r²SCAN gives monoclinic KRu2O5(OH) [Cc] a density of 4.21 g cm⁻³ and a cohesive energy (E_coh) of 4.51 eV atom⁻¹. When BaMg2Sb2 (P-3m1) is measured, the density is 4.47 g/cm³ (Al2CaSi2 type, X-ray density). r2SCAN+rVV10 gives trigonal BaMg2Sb2 [P-3m1] a density of 4.44 g cm⁻³, a ΔE vs. competing phases of -112 meV/atom and a cohesive energy (E_coh) of 3.25 eV atom⁻¹. rev-vdW-DF2 predicts that GeAsF7 [P1] has a density of 3.08 g cm⁻³. GGA-PBE predicts that cubic YIr3 [Pm-3m] has a density of 16.59 g cm⁻³, a cohesive energy (E_coh) of 6.94 eV atom⁻¹ and a D(E_F) of 1.13 per eV per atom.